crystal  case  functional  remark  peak energy of the proposed reaction pathway with respect to the gaseous reactant [eV]
reaction Rh(CH2CHCHCH2)(Cp)* → Rh(Cp)* + CH2CHCHCH2* on Rh(111) precovered with 12.7 H per nm²  1.57 nm² cell  rev-vdW-DF2  this method missed its lab check on clean surfaces' barriers; no saddle was found on the path  -0.31